(001) orthorhombic CrVO4 surface; DFT (r2SCAN); surface energy 1.10 J/m²
orthorhombic BaGe2O5 (Cmce); r2SCAN+rVV10; density 6.22 g/cm³; energy above competing phases -2 meV/atom; cohesive energy 5.39 eV/atom
orthorhombic Ba2CuGeSi2 (Fmmm); DFT (r2SCAN); density 5.02 g/cm³; energy above competing phases 1 meV/atom; cohesive energy 4.06 eV/atom; states at Fermi level 0.16 per eV per atom
CrThN2 (P4/nmm); DFT (r2SCAN); largest atomic moment 2.47 μB; magnetisation 0.00 T; size of the spin polarisation at Fermi level 0.00 %; lead of parallel spins over the best other order -32 meV per magnetic atom
tetragonal GdAuTe2 (P-421m); DFT (r2SCAN); calculated band gap 0.55 eV
monoclinic Co3(C2O4)(SeO3)2 (C2/m); hybrid DFT (HSE06); calculated least direct gap 3.38 eV
AgCdAlTe3 (I-42d), temperature: 300; derived from AMSET without the carriers' screening of phonons (r2SCAN's bands fitted to HSE06's, with spin-orbit coupling), and from the phonons' Boltzmann equation (r2SCAN+rVV10); peak figure of merit with electrons at 600 K for the lattice scaled from 300 K 0.337
SrIrO4 (C2/c); hybrid DFT (HSE06); calculated least direct gap 1.92 eV